1. gallium(III) antimonide (F-43m, cubic), constant hydrostatic P = 4 GPa, tension ∥ [100], other σij relaxed, σ and ε referenced to the state under P alone: HSE06 on r2SCAN geometries (remark: not checked against measurements; a rough estimate, from a coarse k-mesh) ideal tensile strength estimated at the r2SCAN peak strain 17.3 GPa
2. Ge (Fd-3m), ordered alloy with Ga on 1 of 16 Ge sites, neutral Ge15Ga cell of symmetry R3m, in tension along [111], other stresses relaxed: RPBE (remark: not checked against measurements; earlier instabilities weren't tested) theoretical tensile strength, taken at the first true-stress peak 11.2 GPa, engineering tensile strain at peak stress 17.5 %, change in ideal tensile strength relative to the pure host 2.4 %
3. vanadium trialuminide (I4/mmm, tetragonal), D022 structure, [100] tensile loading, all other stress components relaxed to zero: GGA-PBEsol (remark: the same calculation in r2SCAN missed its lab check; in r2SCAN an instability sets in before the peak) theoretical tensile strength, taken at the first true-stress peak 18.4 GPa
4. zirconium(IV) oxide (P42/nmc, tetragonal), tetragonal phase, pulled along [100] with every other stress component zero: HSE06 on r2SCAN geometries (remark: the same calculation in r2SCAN missed its lab check; the functionals may not fail in the same way; in r2SCAN an instability sets in before the peak) ideal tensile strength estimated at the r2SCAN peak strain 27.1 GPa